r2SCAN+rVV10 gives a freestanding (111)-oriented film of cubic ZrO2 (P-43m, 4 cation layers thick) (unpassivated, symmetry enforced) (remark: not checked against measurements; keeps its phase only while its symmetry is held) a spacing between cation layers 1 and 2 (counted from the face with the higher vacuum level) of 2.896 Å, a spacing between cation layers 2 and 3 (counted from the face with the higher vacuum level) of 2.950 Å and a spacing between cation layers 3 and 4 (counted from the face with the higher vacuum level) of 2.895 Å.

r2SCAN+rVV10 gives a free-standing (111) film of 3 cation layers cut from polar orthorhombic (Pca21) HfO2 (polar axis c, with 4 H2O taken up on each face and 1 × (H⁺ taken off on the positive face and H⁺ added on the negative face) per 45 Å² cell) (remark: not checked against measurements) a spacing between cation layers 1 and 2 (counted from the polarization's positive face) of 2.941 Å and a spacing between cation layers 2 and 3 (counted from the polarization's positive face) of 2.929 Å.

r2SCAN+rVV10 gives a freestanding (011)-oriented Hf0.5Zr0.5O2 thin film 4 cation layers thick, cut from the ferroelectric orthorhombic Pca2_1 phase (polar axis [001], Hf planes alternating with Zr planes, adsorbed F⁻ (positive face) and F on O sites (negative face), each at a coverage of 1 per 37 Å²) (remark: not checked against measurements) a spacing between cation layers 1 and 2 (counted from the polarization's positive face) of 1.354 Å, a spacing between cation layers 2 and 3 (counted from the polarization's positive face) of 2.053 Å and a spacing between cation layers 3 and 4 (counted from the polarization's positive face) of 1.551 Å.

r2SCAN+rVV10 predicts that an unsupported 10-cation-layer slab model of the rutile (P42/mnm) TiO2 (001) surface ((2×2) surface cell of 84 Å², 4 HCl adsorbed per side) (remark: not checked against measurements) has a spacing between cation layers 1 and 2 (counted from the surface, mean of both faces) of 1.206 Å, a spacing between cation layers 2 and 3 (counted from the surface, mean of both faces) of 1.724 Å, a spacing between cation layers 3 and 4 (counted from the surface, mean of both faces) of 1.268 Å, a spacing between cation layers 4 and 5 (counted from the surface, mean of both faces) of 1.677 Å and a spacing between cation layers 5 and 6 (counted from the surface, mean of both faces) of 1.286 Å.